HSE06 gives ZnMg$_{2}$Cl$_{6}$ in P$\bar{3}$1m a computed E$_{g}$ of 6.27 eV.
HSE06 gives Ga$_{2}$CuLiSe$_{4}$ in I$\bar{4}$2m a computed E$_{g}$ of 1.59 eV.
HSE06 gives ordered K$_{0.5}$Li$_{0.5}$F in P4/nmm a computed E$_{g}$ of 8.90 eV.
HSE06 predicts that C12H13N3 in P-1 has a computed E$_{g}$ of 3.19 eV.
HSE06 predicts that KMnRhCl6 in P312 has a computed E$_{g}$ of 3.18 eV.
HSE06 predicts that RhBa$_{8}$As$_{3}$Br$_{4}$ in R$\bar{3}$m has a computed E$_{g}$ of 1.90 eV.
r²SCAN gives Sc2SnO2 in I4/mmm a computed E$_{g}$ of 0.00 eV.
HSE06 gives Cd$_{2}$MgCl$_{6}$ in C2/m a computed E$_{g}$ of 5.21 eV.
HSE06 predicts that CsSiBO$_{4}$ in Pna2$_{1}$ has a computed E$_{g}$ of 7.17 eV.
HSE06 gives MnNaP$_{2}$O$_{7}$ in P2$_{1}$ a computed E$_{g}$ of 3.23 eV.
GW (G₀W₀@r2SCAN) gives SnF$_{4}$ in I4/mmm a computed E$_{g}$ of 7.73 eV.
r2SCAN+rVV10 gives C$_{3}$H$_{10}$N$_{2}$TeZn in Pbcm a computed E$_{g}$ of 3.60 eV.
HSE06 predicts that Hg2SiF8 in C2/m has a computed E$_{g}$ of 3.83 eV.
HSE06 gives GaC$_{4}$N$_{2}$H$_{4}$I$_{3}$ in P$\bar{1}$ a computed E$_{g}$ of 3.29 eV.
HSE06 gives Hg$_{3}$AgSbO$_{6}$ in R$\bar{3}$c a computed E$_{g}$ of 2.14 eV.
HSE06 predicts that Tl2Ti(BO3)2 in R-3m has a computed E$_{g}$ of 3.77 eV.